Calculated properties

Crystal	Symmetry	Case	Method	Result
CrFI2	Immm	-	rev-vdW-DF2	crystallographic density D_x 5.239 g/cc; avg. NN distance r_NN 2.338 Å; unit-cell parameter a 3.877 Å; unit-cell parameter b 3.926 Å; length of lattice vector c 13.53 Å; mean distance between the iodine site and the 2 closest atoms 2.712 Å
Co5Si3	Cmmm	-	PBEsol	crystallographic density D_x 7.672 g/cc; avg. NN distance r_NN 2.326 Å; unit-cell parameter a 6.308 Å; unit-cell parameter b 7.255 Å; length of lattice vector c 3.584 Å; d_avg (Si site to first-shell neighbours) 2.381 Å
TiPt2Se4Te2	Cm	-	r²SCAN+D3(BJ)	crystallographic density D_x 8.029 g/cc; avg. NN distance r_NN 2.535 Å; unit-cell parameter a 18.98 Å; unit-cell parameter b 3.750 Å; length of lattice vector c 5.864 Å; conventional-cell β 90.37 degrees
MoSi3C4	Fmm2	Aem2 order	r2SCAN	crystallographic density D_x 4.203 g/cc; avg. NN distance r_NN 1.918 Å; unit-cell parameter a 6.351 Å; unit-cell parameter b 6.352 Å; length of lattice vector c 8.941 Å
rhombohedral Al7NP3As3	R3m	-	r2SCAN	crystallographic density D_x 3.096 g/cc; avg. NN distance r_NN 2.291 Å; unit-cell parameter a 3.834 Å; length of lattice vector c 65.80 Å; d_avg (Al site to first-shell neighbours) 2.345 Å
orthorhombic Ti-Ta-Ru compound Ti5TaRu6	Cmmm	-	r2SCAN	crystallographic density D_x 9.675 g/cc; avg. NN distance r_NN 2.660 Å; unit-cell parameter a 4.368 Å; unit-cell parameter b 13.09 Å; length of lattice vector c 6.164 Å; d_avg (Ru site to first-shell neighbours) 2.755 Å
orthorhombic Fe3Co4Si (iron cobalt silicide)	Cmmm	-	r2SCAN	crystallographic density D_x 7.982 g/cc; avg. NN distance r_NN 2.436 Å
ZrRuSb	P31m	-	r2SCAN	crystallographic density D_x 9.069 g/cc; avg. NN distance r_NN 2.711 Å; unit-cell parameter a 6.821 Å; length of lattice vector c 4.281 Å; mean distance between the antimony site and the 9 closest atoms 2.838 Å